First-principles data

Within harmonic transition-state theory on RPBE//rev-vdW-DF2, the reaction Mo((CH3)3CN)2(N(CH3)2)2* → Mo((CH3)3CN)2(N(CH3)2)* + N(CH3)2* on Mo(110) precovered with 9.1 O per nm² (1.75 nm² cell) (remark: the saddle has no imaginary mode on a rigid slab; may be too fast, as any rise to the separated fragments isn't counted) is found to have a base-10 logarithm of the reaction probability per incident gas molecule at 300 °C, if not blocked by the layer of -30.0.